Calculated properties

formula, symmetry, system, method, remark, result
monoclinic ordered In0.5Ga0.5S0.125Se0.875, Cm, "Sn_Ga defect (site 1 of 4), 1 in 8", r2SCAN+D3(BJ), -, lattice parameter a 33.62 Å; b 3.884 Å; c 6.795 Å; mean dopant-site bond length (CN = 4) 2.737 Å; per-atom volume change ΔV/V0 1.682 %
Nb4NiAs, P4/mcc, "Ti substituting for Nb, 1 in 16", r2SCAN, -, lattice parameter a 6.217 Å; c 5.048 Å; mean dopant-site bond length (CN = 5) 2.670 Å; per-atom volume change ΔV/V0 -0.308 %
monoclinic Li8TeSe3O16, P2, -, HSE06, -, lattice parameter a 5.890 Å; b 5.907 Å; c 7.974 Å
orthorhombic CoHf2N2, Fmmm, -, r2SCAN, -, lattice parameter a 4.427 Å; b 4.428 Å; c 11.81 Å; D_calc 12.74 g cm⁻³; ⟨dNN⟩ 2.072 Å; average distance between Co and its 2 nearest neighbours 1.967 Å
rhombohedral AlBiO3, R3c, "Cd_Bi defect, 1 in 8", r2SCAN, -, lattice parameter a 5.349 Å; c 13.22 Å; mean dopant-site bond length (CN = 6) 2.407 Å; per-atom volume change ΔV/V0 -1.880 %
K2AuCoO4, Pm, "Ni substituting for Co, 1 in 4", HSE06, -, lattice parameter a 5.705 Å; b 4.444 Å; c 11.85 Å; mean dopant-site bond length (CN = 4) 1.815 Å; per-atom volume change ΔV/V0 -0.101 %
CoGa2, Fddd, "Ni substituting for Co, 1 in 12", r2SCAN, -, lattice parameter a 4.729 Å; b 8.785 Å; c 16.21 Å; mean dopant-site bond length (CN = 10) 2.487 Å; per-atom volume change ΔV/V0 -0.016 %
rhombohedral RhTe6Br3, R-3c, "I_Br defect, 1 in 12", r2SCAN+D3(BJ), -, lattice parameter a 14.85 Å; c 9.831 Å; mean dopant-site bond length (CN = 2) 3.068 Å; per-atom volume change ΔV/V0 0.975 %
A15 trimolybdenum silicide, -, "Ga_Mo defect, 1 in 24", r2SCAN, -, lattice parameter a 4.887 Å; mean dopant-site bond length (CN = 14) 2.841 Å; per-atom volume change ΔV/V0 0.110 %
triclinic InCa5, P-1, -, r2SCAN, "doubtful: the k-mesh, or the interpolation on it, may be too coarse", lattice parameter a 4.156 Å; b 7.106 Å; c 8.400 Å
tetragonal Ga2NbMg, P4/mmm, -, r2SCAN, -, lattice parameter a 4.115 Å; c 3.887 Å
B2 RuV, -, "Si_V defect, 1 in 16", r2SCAN, -, lattice parameter a 2.981 Å; mean dopant-site bond length (CN = 8) 2.498 Å; per-atom volume change ΔV/V0 -0.500 %
Ti2TaZn6, P6/mmm, "Ag substituting for Zn, 1 in 18", r2SCAN, -, lattice parameter a 7.359 Å; c 2.895 Å; mean dopant-site bond length (CN = 3) 2.499 Å; per-atom volume change ΔV/V0 0.963 %
hexagonal Sc4GeN3, P63/mmc, -, r2SCAN, -, lattice parameter a 3.213 Å; c 23.85 Å
orthorhombic ordered ScTa0.5Nb0.5O4, Immm, "N_O defect (next to 2 Sc and 1 Ta), 12.5% N", r2SCAN, -, lattice parameter a 6.273 Å; b 6.783 Å; c 6.854 Å; per-atom volume change ΔV/V0 1.825 %
orthorhombic cadmium sulphide, Pmmn, "As_S defect (site 1 of 2), 1 in 12", r2SCAN, -, lattice parameter a 4.178 Å; b 12.96 Å; c 6.221 Å; mean dopant-site bond length (CN = 4) 2.583 Å; per-atom volume change ΔV/V0 1.264 %
orthorhombic ordered Ta0.25Nb0.75W, Pmmm, "Mo_W defect (next to 8 Nb), 25% Mo", r2SCAN, -, lattice parameter a 3.225 Å; b 4.560 Å; c 9.121 Å; mean dopant-site bond length (CN = 8) 2.791 Å; per-atom volume change ΔV/V0 -0.188 %
Co6Ni7Cu, P3m1, "Ag substituting for Ni (site 6 of 7), 14.3% Ag", PBEsol, -, lattice parameter a 2.499 Å; c 28.41 Å; mean dopant-site bond length (CN = 12) 2.623 Å; per-atom volume change ΔV/V0 4.985 %
orthorhombic HRhS2, Pmn21, -, HSE06+D3, -, lattice parameter a 3.524 Å; b 7.801 Å; c 4.592 Å; D_calc 4.421 g cm⁻³; ⟨dNN⟩ 1.841 Å; mean layer spacing 7.801 Å
WMo2AlN4, P3m1, -, r2SCAN, -, lattice parameter a 2.971 Å; c 11.94 Å; D_calc 8.346 g cm⁻³; ⟨dNN⟩ 1.925 Å; minimum atomic pair distance r_min 1.828 Å
rhombohedral double perovskite NiMnLa2O6, -, -, r2SCAN, -, lattice parameter a 5.505 Å; c 13.20 Å
Ti5Ni3, P4/mmm, -, r2SCAN, -, lattice parameter a 2.980 Å; c 12.83 Å
orthorhombic CaO3, Aea2, -, HSE06, -, lattice parameter a 5.788 Å; b 6.052 Å; c 5.614 Å; D_calc 2.975 g cm⁻³; ⟨dNN⟩ 1.670 Å; minimum atomic pair distance r_min 1.431 Å
MgO, P3m1, -, r2SCAN, -, lattice parameter a 3.256 Å; c 15.49 Å